| compound | case | method | remark | core-level Zn 2p3/2 binding energy (from the vacuum level of the adsorbate-free surface, calibrated to one measured line) [eV] |
|---|---|---|---|---|
| bare w-ZnO(10-10) | surface Zn atom (bonded to 3 O, and to C of the adsorbate; 0.2 Å above the adsorbate-free surface's top heavy atom) beside the adsorbed product of the step AlMe3 → AlMe2* + Me*, coverage = 0.75/nm2 | r2SCAN ΔSCF on r2SCAN+rVV10 geometries | its lab check passed, but had no case like this; its calibration, in a metal, may not carry over; the product may have lower forms | 1026.00 |